Computed values

| crystal | symmetry | case | method | remark | result | expt. |
|---|---|---|---|---|---|---|
| monoclinic CrFeMnLaN4 | P21/c, no. 14 | - | DFT-r2SCAN | - | volume 12 Å³/atom | - |
| trigonal TiCaC | P-3, no. 147 | - | DFT-r2SCAN | - | density 2.87 g/cm³; energy above competing phases 195 meV/atom; cohesive energy 5.25 eV/atom; states at Fermi level 0.40 per eV per atom | - |
| orthorhombic Ge2ON2 | Cmc21, no. 36 | - | DFT-r2SCAN | - | shear modulus 66 GPa; Young's modulus 157 GPa | - |
| monoclinic TiPb3O4 | Pm, no. 6 | - | r2SCAN+U+rVV10 | - | volume 17 Å³/atom | - |
| Li2MnN2 | Ibam | double counting: fixed, bands: r2scan, kelvin: 600 | r2SCAN+DMFT at 600 K with a fixed double counting | - | magnetic ions' share of the states at the poorer edge of the gap by DMFT, taken as 0 if there is no gap or a wide band sets it 0.00 % | - |
| monoclinic Fe2O5Te | P21/c, no. 14 | - | r2SCAN+U | - | energy of formation -1.5 eV/atom | - |
| TcTe2O6 | P-421m | (001) surface | DFT-r2SCAN | may be polar | surface energy 0.8 J/m2 | - |
| Sc3WN5 | C2/m | - | DFT-r2SCAN | - | volume 12 Å³/atom | - |
| trigonal Nb10Ge7 | P-31m, no. 162 | - | DFT-r2SCAN | - | density 8.39 g/cm³; cohesive energy 5.90 eV/atom; states at Fermi level 0.571 per eV per atom | - |
| cubic IrCo3Zn2S8 | P4332, no. 212 | - | DFT-r2SCAN | - | bulk modulus 118 GPa | - |
| Cs8CrO5(N3)3F | P1 | - | DFT-HSE06 | - | calculated band gap 1.7 eV | - |
| rhombohedral SnPbS2 | R-3m, no. 166 | - | r2SCAN+rVV10 | - | density 6.42 g/cm³; energy above competing phases 53 meV/atom; cohesive energy 3.73 eV/atom; states at Fermi level 0.00 per eV per atom | SnPbS2 (teallite, Pnma): density = 6.36 g/cm³ (measured on mineral) |
| Nb2MoO6 | P21/m | - | DFT-r2SCAN | - | volume 11 Å³/atom | - |
| Bi2PtO6 | P312 | - | r2SCAN+rVV10 | without spin-orbit coupling | calculated band gap 0.3 eV | - |
| tetragonal ScBi2LaO6 | I4mm, no. 107 | - | r2SCAN+rVV10 | - | net moment 0.0 μB/atom | - |
| triclinic TaCuBa2Te5 | P-1, no. 2 | - | DFT-r2SCAN | - | calculated band gap 1.3 eV | - |